Simulation summary

CoCuSn₆ [R3̄, no. 148] / PBEsol / formation enthalpy 0.02 eV per atom
SrScAgTe₃ [Cmcm, no. 63] / MACE-MPA-0+D3(BJ) (machine-learned potential) / formation enthalpy -1.12 eV per atom
AuInGeS4 [I-4] / PBEsol / formation enthalpy -0.33 eV per atom
Ag4Ru5 [I4/mmm] / r2SCAN / formation enthalpy 0.20 eV per atom
BaBiAlS4 [C2/m] / PBEsol / formation enthalpy -1.08 eV per atom
ordered NaAl₀.₅Ga₀.₅S₀.₅Se₁.₅ [P1, no. 1] / AM05 (remark: doubtful: it includes the strain energy of another functional's geometry) / formation enthalpy -0.99 eV per atom
Cr2NiAg [P4/mmm] / HSE06 (remark: doubtful: it includes the strain energy of another functional's geometry) / formation enthalpy 0.40 eV per atom
ordered Mg₀.₂Cd₀.₈S₀.₈Se₀.₂ [Imm2, no. 44] / PBEsol / formation enthalpy -0.76 eV per atom
Ti₃MoB₄ [R3̄m, no. 166] / SCAN (remark: doubtful: it includes the strain energy of another functional's geometry) / formation enthalpy -0.44 eV per atom
Ca₄RhAg₃ [R3̄m, no. 166] / mBEEF / formation enthalpy -0.35 eV per atom
W5CoRu5Pt [Imm2] / PBEsol / formation enthalpy 0.00 eV per atom
TaSn₂ [P6₄22, no. 181] / PET-OMAD-S (machine-learned potential) / formation enthalpy 0.01 eV per atom